{"formula": "Ga-substituted Al0.67Sc0.33N in the layered hexagonal phase, kept flat, with Ga at 8.33% cation-site occupancy", "case": "stress-free, one quasi-random Al28Sc16Ga4N48 cell", "xc": "LDA", "lattice constant a [Å]": 3.411, "lattice constant c [Å]": 4.258}
{"formula": "interstitial H in amorphous In-Ga-Zn-O with an In:Ga:Zn atomic ratio of 2:3:1", "case": "174-atom sample no. 4", "xc": "HSE06", "remark": "a learned potential made the glass; the activation energy is too high, to judge by measurements", "long-range migration barrier from the deepest site (charge +1) [eV]": 1.35}
{"formula": "clean Ru(0001)", "case": "reaction RuCp2 → C10H9Ru* + H* (by C-H scission; RuCp2 = bis(cyclopentadienyl)ruthenium) at a full inhibitor layer of trimethoxy(propyl)silane (bound by Si(nPr)(OMe)3 → SiC6H15O3* + ½ H2; 1.9 per nm²), less one molecule per cell,, 1.57 nm² cell, gas at 10 Pa", "xc": "transition-state theory on rev-vdW-DF2//r2SCAN+rVV10", "remark": "not checked against measurements; from a constrained structure, not a true saddle; the top may be a constrained point on the way into the layer; with estimated vibrations", "Arrhenius activation energy of the reaction from the adsorbed state (250 °C) [eV]": 0.73, "log10 of the rate constant of the reaction from the adsorbed state in s⁻¹ (250 °C)": 5.0, "log10 of the reverse rate constant in s⁻¹ (250 °C)": -3.6, "log10 of the reaction probability per collision (250 °C)": -3.7}
{"formula": "one extra Sb atom in 7% F fluorosilicate glass (SiOF)", "case": "mean over cells' lowest sites", "xc": "DD-PBE0 on r2SCAN geometries", "remark": "not checked against measurements; the glass is a bond-switching model", "transition level above valence band (+3/+2) [eV]": 3.07, "transition level above valence band (+2/+1) [eV]": 3.94, "transition level above valence band (+1/0) [eV]": 5.61, "transition level above valence band (0/-1) [eV]": 8.60}